Computed values

ZnSnO2 (Pmmn) / r²SCAN (remark: doubtful) / directionally averaged hole effective mass (harmonic mean): 0.737 m₀
In1 Y1 Zn1 (#187) / r²SCAN / ρ: 6.588 g/cm^3 / average nearest-neighbour interatomic distance: 2.857 Å / lattice parameter along the a axis: 4.619 Å / lattice parameter c: 3.671 Å / min. NN distance for In: 2.667 Å
Al3 Co1 Pt1 Ru1 (#99), +3% (001) biaxial strain / WC / DOS near E$_{F}$ (about ±0.2 eV): 0.336 states/eV per atom / spin polarization ratio near the Fermi energy: 1.91 % / maximum site-projected spin moment: 0.401 μB
Au2 La1 Pt1 (#15), 1.5 GPa / r²SCAN / lattice parameter along the a axis: 5.318 Å / b: 13.70 Å / lattice parameter c: 5.325 Å / ρ: 14.14 g/cm^3 / average nearest-neighbour interatomic distance: 2.810 Å / minimum first-shell coordination distance d$_{min}$ of Pt: 2.735 Å